Simulation summary

According to HSE06-D3//r2SCAN+rVV10, HexSH adsorbed on hydroxylated α-Al2O3(0001), with 15.3 bridging OH per nm² (adsorbed without dissociation, 0.73/nm²) (remark: not checked against measurements) has an adsorption energy (negative if bound) of -0.91 eV.
According to RPBE-D3//r2SCAN+rVV10, EtSH adsorbed on a free sheet of graphene (adsorbed without dissociation, 0.77/nm²) (remark: not checked against measurements) has an adsorption energy (negative if bound) of -0.34 eV.
According to r2SCAN+rVV10//rev-vdW-DF2, MoCl5 on Mo(110) with 7.1 preadsorbed CH3 per nm² (surface cell area 1.12 nm²) (remark: the same calculation in rev-vdW-DF2 missed its lab check on clean surfaces; the layer rearranges into a higher form than its reference, and a lower one may exist) has an adsorption energy E_ads (negative = bound) of -2.44 eV.
According to r2SCAN+rVV10, SiMe3(NMe2) adsorbed on bare wurtzite ZnO(10-10) (adsorbed without dissociation, 0.75/nm²) (remark: not checked against measurements) has an adsorption energy (negative if bound) of -1.68 eV.
According to HSE06-D3//r2SCAN+rVV10, trifluoroacetylacetone (enol) adsorbed on β-Si3N4(0001) with 6.0 NH2 and 6.0 NH per nm² (adsorbed without dissociation, 0.67/nm²) (remark: not checked against measurements; at best metastable, as a reacted form is lower in r2SCAN+rVV10) has an adsorption energy (negative if bound) of -0.56 eV.
At the RPA@PBEsol//r2SCAN+rVV10 level, CF2 on amorphous SiO2 with 4.1 OH/nm² (adsorbed without dissociation, 0.69/nm²) (remark: not checked against measurements; one small patch, and a learned potential made the glass; the surface is metastable, as it has a lower form; at best metastable, as a reacted form is lower in r2SCAN+rVV10) shows an adsorption energy (negative if bound) of -0.34 eV.
At the vdW-DF2 level, NH2 adsorbed on bare θ-TaN(0001), ending in Ta (coverage 1.12 per nm², intact) (remark: the same calculation in r2SCAN+rVV10 missed its lab check; the surface is metastable, as it has a lower form; at best metastable, as a reacted form is lower in r2SCAN+rVV10) shows an adsorption energy (negative if bound) of -3.84 eV.
At the r2SCAN+rVV10 level, SiH4 adsorbed on fluorinated bixbyite Y2O3(111), with 9.3 F per nm² (coverage 0.52 per nm², intact) (remark: not checked against measurements; one of several forms of this termination) shows an adsorption energy (negative if bound) of -0.39 eV.
According to optB88-vdW//rev-vdW-DF2, I2 adsorbed on Si-terminated IrSi(011) (axes b < a < c) (remark: the same calculation in rev-vdW-DF2 missed its lab check; some starts fell apart, so it may be short-lived) has an adsorption energy E_ads (negative = bound) of -1.10 eV and an E_f (vs. HI(g), H2(g)) of -1.14 eV.
At the rev-vdW-DF2//r2SCAN+rVV10 level, TiCl4 adsorbed on hydroxylated rutile SnO2(110), with 4.7 terminal OH and 4.7 bridging OH per nm² (coverage 0.78 per nm², intact) (remark: not checked against measurements; depends on the slab's thickness) shows an adsorption energy (negative if bound) of -0.62 eV.
According to r2SCAN+rVV10, HF adsorbed on bare monoclinic WO3(001) (coverage 0.92 per nm², intact) (remark: not checked against measurements) has an adsorption energy (negative if bound) of -0.85 eV.
At the rev-vdW-DF2 level, chlorine adatom on CO-precovered iridium (111) (7.8 × 10¹⁴ CO per cm²) (surface cell area 1.03 nm²) (remark: this method missed its lab check on clean surfaces; the layer rearranges into a higher form than its reference, and a lower one may exist) shows an adsorption energy E_ads (negative = bound) of -2.87 eV and a shift in adsorption energy vs. the clean surface (positive if weaker) of 0.35 eV.
At the ωB97M-V//r2SCAN+rVV10 level, adsorbed Si2H6 on unpassivated Ge(100) with a p(2×2) buckled-dimer reconstruction (adsorbed without dissociation, 0.78/nm²) (remark: the same calculation in r2SCAN+rVV10 missed its lab check; at best metastable, as a reacted form is lower in r2SCAN+rVV10) shows an adsorption energy (negative if bound) of -0.66 eV.
According to rev-vdW-DF2, the SiCl2/NiSi(010) adsorption system, bare substrate, Pnma axes with b < a and b < c (adsorbed without dissociation, 0.89/nm²) (remark: not checked against measurements; may include a relaxation of the slab itself; the thin slab distorts; the surface is metastable, as it has a lower form; at best metastable, as a reacted form is lower in r2SCAN+rVV10) has an adsorption energy (negative if bound) of -2.71 eV.
According to rev-vdW-DF2, SiCl2 adsorbed on Si-terminated tetragonal MoSi2(112) precovered with 3.2 CH per nm² (1.24 nm² cell) (remark: this method missed its lab check on clean surfaces; the surface itself rearranges) has an adsorption energy E_ads (negative = bound) of -2.39 eV and a shift in adsorption energy vs. the clean surface (positive if weaker) of -0.25 eV.
According to rev-vdW-DF2, cyclo[CH(SiH3)CHCHCHCH] adsorbed on Si-terminated C49-TiSi2(021) (axes a < c < b) (remark: this method missed its lab check) has an adsorption energy E_ads (negative = bound) of -1.74 eV and a ΔEf (vs. SiH4(g), CH4(g), H2(g)) of 4.26 eV.
At the HSE06-D3//r2SCAN+rVV10 level, N2 adsorbed on H-terminated Si(100)-(2×1) with one H per dimer atom (adsorbed without dissociation, 0.85/nm²) (remark: not checked against measurements) shows an adsorption energy (negative if bound) of -0.14 eV.
At the r2SCAN+rVV10//rev-vdW-DF2 level, AlH3(N(CH3)3) adsorbed on Al-terminated θ-CuAl2(001) precovered with 21.9 Cu per nm² (surface cell area 1.46 nm²) (remark: the same calculation in rev-vdW-DF2 missed its lab check on clean surfaces; the surface itself rearranges; the layer rearranges into a lower form than its reference; an adsorbed state may be short-lived; it may split as it lands; the layer has a lower arrangement that the search missed; the layer is metastable) shows an adsorption energy E_ads (negative = bound) of -3.08 eV and a shift in adsorption energy vs. the clean surface (positive if weaker) of -1.08 eV.
At the RPBE-D3//r2SCAN+rVV10 level, ZrCp(NMe2)3 adsorbed on hydroxylated hexagonal La2O3(0001), with 10.0 OH per nm² (adsorbed without dissociation, 0.83/nm²) (remark: not checked against measurements; one of several forms of this termination; the surface is metastable, as it has a lower form) shows an adsorption energy (negative if bound) of -1.30 eV.
According to r2SCAN+rVV10, AlMe3 adsorbed on amorphous HfO2 with 6.7 F per nm² (coverage 0.84 per nm², intact) (remark: not checked against measurements; one small patch, and a learned potential made the glass; counts from the monomer, though the vapour can be largely dimers; the surface is metastable, as it has a lower form) has an adsorption energy (negative if bound) of -1.74 eV.
At the r2SCAN+rVV10 level, BBr3 adsorbed on the bare (111) facet of Cu (adsorbed without dissociation, 1.14/nm²) (remark: this method missed its lab check; at best metastable, as a reacted form is lower in r2SCAN+rVV10) shows an adsorption energy (negative if bound) of -1.36 eV.
At the rev-vdW-DF2 level, HCOOH adsorbed on Co(0001), with a full layer of H in fcc hollows (coverage 1.19 per nm², intact) (remark: not checked against measurements; at best metastable, as a reacted form is lower in r2SCAN+rVV10) shows an adsorption energy (negative if bound) of -0.22 eV.
According to r2SCAN+rVV10, HCHO adsorbed on bare RuAl(110) (coverage 1.00 per nm², intact) (remark: this method missed its lab check) has an adsorption energy (negative if bound) of -1.96 eV.
At the RPBE-D3//r2SCAN+rVV10 level, W(NtBu)2(NMe2)2 adsorbed on amorphous InGaZnO4 with 6.9 OH per nm² (adsorbed without dissociation, 0.43/nm²) (remark: not checked against measurements; partly dissociated, with a bond stretched by over 18%; one small patch, and a learned potential made the glass; the surface is metastable, as it has a lower form; a bond of the surface opens) shows an adsorption energy (negative if bound) of -2.03 eV.
At the r2SCAN+rVV10 level, HfCp(NMe2)3 adsorbed on bare bixbyite In2O3(111) (coverage 0.56 per nm², intact) (remark: not checked against measurements) shows an adsorption energy (negative if bound) of -2.70 eV.
At the vdW-DF2 level, trifluoroacetylacetone (enol) adsorbed on bare Rh(111) (adsorbed without dissociation, 1.01/nm²) (remark: the same calculation in r2SCAN+rVV10 missed its lab check) shows an adsorption energy (negative if bound) of -0.71 eV.
According to HSE06-D3//r2SCAN+rVV10, AlMe3 adsorbed on bare anatase TiO2(001) (coverage 0.78 per nm², intact) (remark: not checked against measurements; the real surface's reconstruction is left out; counts from the monomer, though the vapour can be largely dimers; at best metastable, as a reacted form is lower in r2SCAN+rVV10; a bond of the surface opens) has an adsorption energy (negative if bound) of -2.73 eV.
According to rev-vdW-DF2, HNEt2 adsorbed on bare TiN(100) (coverage 0.86 per nm², intact) (remark: the same calculation in r2SCAN+rVV10 missed its lab check) has an adsorption energy (negative if bound) of -1.02 eV.
At the r2SCAN+rVV10 level, Hf(NMe2)4 adsorbed on a free monolayer of WS2 (coverage 0.72 per nm², intact) (remark: not checked against measurements) shows an adsorption energy (negative if bound) of -0.72 eV.
According to RPBE//rev-vdW-DF2, adsorbed SiI2 on the silicon-terminated (210) surface of TiSi (indexed with b < c < a) (remark: the same calculation in rev-vdW-DF2 missed its lab check; a bond is so stretched that an adsorbate may be little more than its pieces) has an adsorption energy E_ads (negative = bound) of -1.73 eV and a ΔEf (vs. HI(g), SiH4(g), H2(g)) of -1.76 eV.
At the optB88-vdW//rev-vdW-DF2 level, atomic I adsorbed on Ni-terminated δ-Ni2Si(100) (axes b < a < c) (remark: the same calculation in rev-vdW-DF2 missed its lab check) shows an adsorption energy E_ads (negative = bound) of -3.06 eV and an E_f (vs. HI(g), H2(g)) of -1.98 eV.
At the optB88-vdW//rev-vdW-DF2 level, the AlF2I adsorbate on the Al/Ni-terminated NiAl(110) facet (remark: the same calculation in rev-vdW-DF2 missed its lab check; a bond is so stretched that an adsorbate may be little more than its pieces) shows an adsorption energy E_ads (negative = bound) of -2.03 eV and a formation energy w.r.t. Al(s) + HF(g) + HI(g) + H2(g) of -5.71 eV.